First-principles data

At the transition-state theory on rev-vdW-DF2//r2SCAN+rVV10 level, tricarbonyl(trimethylenemethane)ruthenium adsorbed on amorphous InGaZnO₄ surface with an OH density of 6.9 nm⁻² (1.16 nm² cell) (remark: not checked against measurements; one patch of a glass that a learned potential made; the slab has a lower form) shows an Arrhenius E_des for intact molecular desorption at 250 °C of 0.60 eV, a base-10 logarithm of the rate constant for desorption of the intact molecule in s⁻¹ at 150 °C of 9.9, a base-10 logarithm of the rate constant for desorption of the intact molecule in s⁻¹ at 250 °C of 11.3, a base-10 logarithm of the rate constant for desorption of the intact molecule in s⁻¹ at 350 °C of 12.3 and a base-10 logarithm of the rate constant for desorption of the intact molecule in s⁻¹ at 450 °C of 12.9.
At the r2SCAN+rVV10 level, isolated Mo atom on substrate-free 1T-PtS₂ single layer with a cross-layer S vacancy pair on nearest-neighbour top and bottom sites (at the transition state for passing through) shows a normal distance to the central plane of the 2D layer of 0.30 angstrom, a net Bader charge of Mo of 1.28 e, a Hirshfeld atomic spin moment, Mo of 0.66 μ_B, a net spin magnetization of 0 μ_B, a shortest Mo-S distance of 2.31 angstrom and a shortest Mo-Pt distance of 2.31 angstrom.
At the r2SCAN+rVV10 level, the reaction O-H* + MoO2Cl2 → O-MoO2Cl* + HCl at a full inhibitor layer of trimethoxy(propyl)silane (bound by Si(nPr)(OMe)3 + H* → SiC5H13O2* + CH4O; 2.8 per nm²) on amorphous SiO₂ surface with an OH density of 4.1 nm⁻² (1.45 nm² cell) (remark: one patch of a glass that a learned potential made; the slab has a lower form) shows a transition-state H–Cl distance (reacting atoms) of 1.43 angstrom, a transition-state Mo–O distance (reacting atoms) of 2.05 angstrom, a transition-state O–H distance (reacting atoms) of 1.36 angstrom and a transition-state Mo–Cl distance (reacting atoms) of 2.88 angstrom.
According to RPBE, Mo on Ta's site next to a vacancy of Ta in Ta in Im-3m (in the lowest form on its migration path) (remark: the same calculation in PBEsol missed its lab check) has an Ω_rel of -11.1 Å^3.
At the r2SCAN ΔSCF level, an O-site vacancy complexed with an O-site vacancy in baddeleyite-type HfO₂ (charge -2, on the O site with 4 Hf at 2.14 to 2.25 Å, atom: Hf with 5 O at 2.07 to 2.33 Å, 2.0 Å from the defect) (remark: such values missed their lab check, which had only other elements; the ground state's spin is unsure; the frozen core may make Hf's shifts 10 to 20% too large) shows a ΔBE(Hf 4f) vs. defect-free bulk of -2.43 eV, an initial-state contribution to the Hf 4f core-level shift relative to the perfect crystal of -1.48 eV and a final-state relaxation contribution to the Hf 4f BE shift from the perfect-lattice value of -0.95 eV.
At the rev-vdW-DF2//r2SCAN+rVV10 level, MoO2Cl2 adsorbed on GaN(0001), with NH2 on three in four of the top Ga atoms and NH3 on the rest (coverage 0.95 per nm², intact) (remark: not checked against measurements; the slab has an unscreened polarization field) shows an adsorption energy (negative if bound) of -0.47 eV.
According to r2SCAN+rVV10, polar orthorhombic (Pca21) HfO₂ with N on 3.12% of the anion sites and compensating vacancies on 1.56% of the O sites (stress-free, Hf32O61N2 cell) has a V per cation of 33.21 Å^3 and a ⟨δ_polar⟩ of the anions from fluorite sites of 0.274 angstrom.
According to r2SCAN + T-matrix and Boltzmann transport, a C-for-Al substitution in AlAs (charge +1, no free-carrier scattering, 1e20 defects/cm³) (remark: this method missed its lab check on dopants that give free carriers) has a mean inverse phonon lifetime at 0.5 THz from the defect mass difference alone of 0.00062 ns⁻¹, a mean inverse phonon lifetime at 1 THz from the defect mass difference alone of 0.011 ns⁻¹, a mean inverse phonon lifetime at 1.5 THz from the defect mass difference alone of 0.062 ns⁻¹, a mean inverse phonon lifetime at 2 THz from the defect mass difference alone of 0.26 ns⁻¹, a mean inverse phonon lifetime at 3 THz from the defect mass difference alone of 2.6 ns⁻¹ and a mean inverse phonon lifetime at 4 THz from the defect mass difference alone of 3.7 ns⁻¹.
At the transition-state theory on ωB97M-V//r2SCAN+rVV10 level, the reaction Ge-H* + HfCl4 → Ge-Cl* + HfHCl3 on Si₀.₅Ge₀.₅(100)-2×1 surface with one hydrogen atom bonded to each end of every dimer (1.22 nm² cell, gas at 10 Pa) (remark: r2SCAN+rVV10 missed its lab check on sticking probabilities; one random arrangement of the alloy; with estimated vibrations) shows a log₁₀ of the net reaction rate per surface site (s⁻¹) at 150 °C, side reactions ignored of -10.0, a log₁₀ of the net reaction rate per surface site (s⁻¹) at 250 °C, side reactions ignored of -7.9, a log₁₀ of the net reaction rate per surface site (s⁻¹) at 350 °C, side reactions ignored of -6.6 and a log₁₀ of the net reaction rate per surface site (s⁻¹) at 450 °C, side reactions ignored of -5.7.
At the transition-state theory on r2SCAN+rVV10 level, TaCl5 adsorbed on a full inhibitor layer of (dimethylamino)trimethylsilane (bound by SiMe3(NMe2) → SiC5H14N* + ½ H2; 2.0 per nm²) on W (110), bare (1.48 nm² cell, gas at 10 Pa) (remark: not checked against measurements; it binds more strongly between the inhibitors; with estimated vibrations) shows a log₁₀ of the equilibrium fractional surface coverage of the undissociated molecule at 400 °C, reactions excluded of -8.0.
According to r2SCAN+rVV10, single K atom on suspended single-layer 1T-TiS₂ with one V_S in the top face (at the transition state for passing through) has a vertical displacement from the sheet midplane, upward positive of -1.06 angstrom, a net Bader charge of K of 0.77 e, a Hirshfeld atomic spin moment, K of 0.00 μ_B, a net spin magnetization of 2.99 μ_B, a shortest K-S distance of 2.71 angstrom and a shortest K-Ti distance of 3.42 angstrom.
At the LAK on r2SCAN geometries level, an O atom (bonded to 2 Ga and 2 Zn; 2.95 Å from the defect) at an O vacancy holding one H (charge -1; as H on metal; the missing O was bonded to 2 Ga and 2 Zn; nearest metals Ga at 1.8 Å, Zn at 2.6 Å, Zn at 2.8 Å, Zn at 3.3 Å and Zn at 3.4 Å) in a-Ga-Zn-O (cation ratio Ga:Zn = 1:2) (remark: such values missed their lab check; a learned potential made the glass; metals trap two of the electrons, and in HSE06 such forms are almost never as stable as charge +1; includes a lasting rearrangement of the glass) shows a ¹⁷O quadrupolar coupling constant C_Q of -2.83 MHz.